Calculated properties

SevenNet-l3i5 (machine-learned potential) predicts that NdGeBi [Cmcm] has a polycrystalline shear modulus in the Voigt-Reuss-Hill approximation of 23.30 GPa, a VRH Young's modulus of 61.21 GPa, a Poisson's ratio (Hill) of 0.313, a polycrystalline longitudinal sound velocity of 3.189 km s⁻¹, a transverse wave speed cT in a polycrystalline solid of 1.663 km s⁻¹ and a ΘD (elastic) of 182.5 K.